According to transition-state theory on optB88-vdW//r2SCAN+rVV10 (no better than guessing on published processes), the initial uptake of Mo(CO)6 after the inhibitor butanoic acid (100 Pa; a layer with a one-molecule gap in each cell wherever it stays) on clean Mo(110) vs. a-Si3N4, σ(NH2) = 4.3 nm⁻², σ(NH) = 4.3 nm⁻² (10 Pa precursor partial pressure) (remark: r2SCAN+rVV10 missed its lab check on sticking probabilities; first steps on ideal surfaces, not a film's selectivity; one patch of a glass that a learned potential made; the limits are for a further step that takes 1 s or no time; the slab has a lower form; this approach missed its lab check on selectivity; uptake on Mo(110) is rough) has a minimum log10 ratio of the uptake rate on Mo(110) to that on Si3N4 at 150 °C of 5.6 and a log10(uptake rate on Mo(110) / uptake rate on Si3N4) at 150 °C, upper limit of 10.6.